Within DFT (r2SCAN), a (110) slab of NiBi2 in Pa-3 (9.2 Å film) is found to have a vacuum work function of 4.08 eV.
Within SCAN+rVV10, NaZn2AlSeS3 in Cm is found to have an average volume per atom of 21.5 Å^3/atom.
Within DFT-PBEsol, a (010) slab of La2ZnSi in P21/m (6.2 Å film) is found to have a surface energy of 1.09 J m⁻².
Within DFT (r2SCAN), a neutral vacancy on the selenium sublattice (V(Se)) in La2PtSe in P63/mmc (32-atom cell) is found to have a DOS within ~0.4 eV of E_F of 0.692 states/eV per atom.
Within r2SCAN+rVV10, platinum replacing magnesium (Pt(Mg)) in akimotoite (MgSiO3) in R-3 (1 in 8) is found to have a substitutional energy of 8.31 eV.
Mg6Ga5N in R-3c was studied in DFT-PBEsol, where its DOS within ~0.4 eV of E_F equals 0.279 states/eV per atom, its Voigt–Reuss–Hill shear modulus equals 19.98 GPa, its polycrystalline Young's modulus (Hill) equals 53.68 GPa, its elastic constant C11 equals 79.22 GPa, its elastic constant C12 equals 46.67 GPa and its elastic constant C13 equals 45.10 GPa.
Within vdW-DF-cx, tungsten replacing tantalum (W(Ta)) in Zr3Ta2C5 in C2/m (1 in 6) (remark: doubtful: it includes the strain energy of another functional's geometry) is found to have a substitutional energy of 1.57 eV.
Carbon replacing phosphorus (C(P)) (next to 3 Mo and 3 Ta) in TaWMo2P4 in P3m1 (1 in 16) was studied in DFT-PBEsol, where its DOS within ~0.4 eV of E_F equals 0.384 states/eV per atom.
Within DFT-PBEsol, a neutral interstitial carbon atom (C(i)) in HfNi2Si3 in C2/m (48-atom cell, from the pure elements) is found to have a formation energy E_f of 2.16 eV.
Within DFT (r2SCAN), a neutral vacancy on the silicon sublattice (V(Si)) (site 5 of 5) in SnSi5C4Ge2 in Pmm2 (48-atom cell) is found to have a DOS within ~0.4 eV of E_F of 0.081 states/eV per atom.
Within WC, a neutral vacancy on the aluminum sublattice (V(Al)) (7-fold site) in CaFe2Al3 in Cmcm (24-atom cell) is found to have a DOS within ~0.4 eV of E_F of 0.770 states/eV per atom, a spin polarization near the Fermi level of -31.25 %, a total magnetic moment per cell of 13.21 μB and a maximum local spin moment of 2.000 μB.
SrCaNi4F12 in C2/m was studied in hybrid DFT (HSE06), where its onset energy of strong light absorption (abs. coeff. 10/μm) equals 9.285 eV, its reflectance (589 nm) equals 3.099 %, its refractive index n (λ = 589 nm) equals 1.427, its k at 589 nm equals 0.000, its refractive index n (λ = 193 nm) equals 1.541 and its k at 193 nm equals 0.017.
A neutral vacancy on the ruthenium sublattice (V(Ru)) in Ba3Ru2BiO9 in P-3m1 (30-atom cell, from the pure elements) was studied in DFT (r2SCAN), where its formation energy E_f equals 3.85 eV.
Sn substituting for As in CsZnAs in C2/m (1 in 12) was studied in DFT (r2SCAN), where its unit cell dimension a equals 14.71 Å, its b equals 4.198 Å, its lattice constant c equals 6.790 Å, its average distance from the dopant site to its 3 nearest neighbors equals 2.658 Å and its volumetric strain based on volume per atom equals 1.656 %.
Within hybrid DFT (HSE06), the (001) surface of LaVO4 in I41/a (11.9 Å film) is found to have an electron affinity χ of 3.19 eV.
Within hybrid DFT (HSE06), a (100) slab of La2Ni2Sn in P4/mbm (3.7 Å film) is found to have a DOS within ~0.2 eV of E_F of 0.671 states/eV per atom.
Within HISS, NiRhF6 in R-3 (remark: doubtful) is found to have a calculated largest gap near E_F of 3.092 eV.
A neutral vacancy on the silver sublattice (V(Ag)) (site 1 of 4) in Ag9Zn2Al in P4/mmm (24-atom cell) was studied in r2SCAN+D3(BJ)-ATM (remark: doubtful), where its DOS within ~0.4 eV of E_F equals 0.261 states/eV per atom.
Bromine replacing sulfur (Br(S)) (site 1 of 2) in Pb5S2SeTe2 in Imm2 (10% Br) was studied in DFT (r2SCAN), where its unit cell dimension a equals 4.420 Å, its b equals 6.331 Å, its lattice constant c equals 22.12 Å, its average distance from the dopant site to its 6 nearest neighbors equals 3.286 Å and its volumetric strain based on volume per atom equals 1.539 %.
A neutral vacancy on the silicon sublattice (V(Si)) (next to 6 Ni, 1 Ru and 6 Si) in RuNi3Si4 in R3 (32-atom cell) was studied in DFT (r2SCAN), where its DOS within ~0.4 eV of E_F equals 0.287 states/eV per atom.
A (11-20) surface slab of AuBi2As (about 10 Å thick (on the ordered crystal's own axes), with Ni for the outermost Au) was studied in DFT (LDA) (remark: doubtful), where its DOS within ~0.2 eV of E_F equals 0.609 states/eV per atom.
A neutral Hf-on-Fe antisite in Hf2FePtSb2 in I-42d (24-atom cell, from the pure elements) was studied in DFT-PBEsol, where its formation energy E_f equals 5.13 eV.
The (11-20) surface of Rb2RhF6 in P-3m1 (5.9 Å film) was studied in hybrid DFT (HSE06) (remark: doubtful: it includes the strain energy of another functional's geometry), where its surface energy equals 0.29 J m⁻².
A (010) slab of Ta11W in Cmmm (20.8 Å film) was studied in r2SCAN+SOC, where its vacuum work function equals 4.83 eV.
Within BLYP, a (110) slab of Y2CoZn in P4/mmm (9.6 Å film) is found to have a DOS within ~0.2 eV of E_F of 0.830 states/eV per atom and a maximum local spin moment of 0.001 μB.
PtAuMgAg in P2/m was studied in DFT (r2SCAN), where its calculated VBM–CBM gap equals 0.00 eV.
Within SevenNet-l3i5 (machine-learned potential), Sc2SeS in P63/mmc is found to have a Voigt–Reuss–Hill shear modulus of 35.39 GPa, a polycrystalline Young's modulus (Hill) of 93.53 GPa, an elastic constant C11 of 129.1 GPa, an elastic constant C12 of 68.80 GPa, an elastic constant C13 of 69.66 GPa and an elastic constant C33 of 113.3 GPa.
Within DFT-PBEsol, a neutral Fe-on-Rh antisite (site 4 of 5) in MoFeRh14 in P4/mmm (32-atom cell, from the pure elements) is found to have a formation energy E_f of 0.24 eV.
A (10-10) slab of Ru2Rh in P-3m1 (9.3 Å film) was studied in DFT (LDA), where its DOS within ~0.2 eV of E_F equals 1.428 states/eV per atom.
Within r2SCAN+SOC, a neutral vacancy on the gallium sublattice (V(Ga)) in AuGa2Se4 in P-42m (28-atom cell) is found to have a DOS within ~0.4 eV of E_F of 0.378 states/eV per atom.
Iron replacing palladium (Fe(Pd)) in CoPdNi2 in P-6m2 (1 in 9) was studied in r2SCAN+rVV10, where its DOS within ~0.4 eV of E_F equals 1.001 states/eV per atom, its spin polarization near the Fermi level equals -69.36 % and its maximum local spin moment equals 3.364 μB.
A (110) slab of Rb4KI5 in I4/mmm (14.5 Å film) was studied in DFT-PBEsol, where its electron affinity χ equals 1.75 eV.